DFT (LDA) predicts that D022 Al3Ti (remark: doubtful: it includes the strain energy of another functional's geometry) has a formation energy of -0.4 eV atom⁻¹. Experiment gives Al3Ti (I4/mmm) a formation enthalpy of -34 kcal/mol. r²SCAN+rVV10 gives Sn3Ni3Ti2Hf (No. 44) (remark: doubtful: it includes the strain energy of another functional's geometry) a formation energy of -0.6 eV atom⁻¹. DFT-PBE gives B6P5N (No. 157) a formation energy of -0.4 eV atom⁻¹. DFT-r2SCAN predicts that In3AlAg4Te8 (No. 5) has a formation energy of -0.4 eV atom⁻¹. DFT-PBE gives B2 FeCo a formation energy of -0.1 eV atom⁻¹. DFT-PBEsol gives Ni3CoZrHfSi4 (No. 3) a formation energy of -0.9 eV atom⁻¹. MACE-MPA-0 (machine-learned potential) predicts that Cu5Pt (No. 12) has a formation energy of -0.1 eV atom⁻¹. DFT-r2SCAN predicts that KLiNb2O6 (R3) has a formation energy of -2.7 eV atom⁻¹.